First-principles data

When Zn$_2$STe (P$\bar{4}$m2) (-2.25% biaxial strain in the (110) plane) is calculated with Stillinger-Weber (force field) (remark: without LO-TO splitting), the maximum zone-center phonon frequency (no LO-TO splitting) is 430 cm^-1.
We ran HSE06@PBE on Zn$_3$CdS$_2$SeTe (Cm) and found that its calculated E$_g$ is 1.3 eV.
When In2B3As5 (Imm2) is calculated with PET-OMAD-S (machine-learned potential), the G$_H$ is 50.51 GPa, the E$_{VRH}$ is 127.4 GPa, the Voigt-Reuss-Hill Poisson ratio ν$_{VRH}$ is 0.261, the Vickers hardness predicted by an empirical model is 7.626 GPa, the longitudinal sound speed in the polycrystalline material is 5.216 km/s and the transverse elastic wave velocity in the polycrystal is 2.967 km/s.
When Pt$_2$Si (P$\bar{6}$2m) (+3% uniaxial strain along [1-100]) is calculated with MACE-MPA-0 (machine-learned potential), the energy difference ΔE with respect to the unstrained lattice is 1.003 meV per atom and the uniaxial stress σ (positive in tension) is 1.232 GPa.